Simulation summary

r²SCAN gives an O atom (bonded to 1 Ga and 2 Zn; 1.70 Å from the defect) at interstitial H (charge +1; as a hydroxyl; nearest metals Ga at 2.4 Å, Zn at 2.6 Å, Ga at 2.6 Å, Ga at 3.1 Å and Zn at 3.1 Å) in amorphous InGaZnO4 (remark: such values missed their lab check; a learned potential made the glass; the sign means little, as η is near 1) an oxygen-17 quadrupolar coupling C_Q of 3.33 MHz and an EFG asymmetry parameter η of 0.96.